Compound & Symmetry & Case & Functional & Remark & Result & measured \\
\hline
ZnTe (zinc telluride) & - & +0.75% shear strain between [110] and [001] & DD-r²SCANH & - & computed band gap 2.37 eV & unstrained ZnTe (F-43m): band gap = 2.2 eV (approximate) \\
La₂RuC & Immm & - & MACE-MPA-0 (machine-learned potential) & - & lowest optical phonon at the zone centre (negative if imaginary) 33.23 cm⁻¹ & - \\
Bi₂ScO₄F & C2/m & - & rev-vdW-DF2 & - & computed smallest direct gap 2.729 eV & - \\
CoCu2In2 & P3m1 & at 16 GPa & HISS & - & net moment 0.35 μB per atom & - \\
Ga₃PAs₂ & Imm2 & - & r²SCAN & - & shear modulus (Hill average) 50.92 GPa; Young's modulus (Hill average) 125.4 GPa; Poisson's ratio (Hill average) 0.231; Vickers hardness (empirical estimate) 7.689 GPa; longitudinal speed of sound in a polycrystal 5.430 km/s & - \\
Ta₂AgCu & P4mm & - & r²SCAN & - & volume 16.4 Å³ per atom & - \\
Pb4SnS4Se & R3m & - & PBEsol & - & volume 25.8 Å³ per atom & - \\
Cs4BaSr3Bi4 & I-42m & -1.6% biaxial strain in the (001) plane & PET-OMat-S (machine-learned potential) & - & lowest optical phonon at the zone centre (negative if imaginary) 26.73 cm⁻¹ & - \\
NaCaInF6 & P3 & - & DD-r²SCANH & - & computed band gap 10.03 eV & - \\
TiNbC2 & R-3m & - & PET-OMat-S (machine-learned potential) & - & volume 10.8 Å³ per atom & - \\
Hf₄Al₂Si₃Ge & Cm & - & r²SCAN+SOC & - & volume 16.8 Å³ per atom & - \\
RuNiCuAl2 & I4mm & +1.2% uniaxial strain along [110] & LAK & - & density of states within about 0.2 eV of the Fermi level 0.426 states/eV per atom & - \\
Al₄HfTiO₁₀ & Amm2 & - & r²SCAN & doubtful: two programs disagree under PBEsol & static permittivity 20.7 & - \\
ZnGa2SeS3 & Cm & - & PBEsol & without LO-TO splitting & top optical phonon 349 cm⁻¹ & - \\
In5P4As & R3m & - & GFN1-xTB (tight binding) & - & volume 26.9 Å³ per atom & - \\
Nb11Ru & Immm & - & SevenNet-0 (machine-learned potential) & - & shear modulus (Hill average) 7.50 GPa; Young's modulus (Hill average) 22.17 GPa; Poisson's ratio (Hill average) 0.478; longitudinal speed of sound in a polycrystal 4.571 km/s; transverse speed of sound in a polycrystal 0.929 km/s; elastic Debye temperature 120.9 K & - \\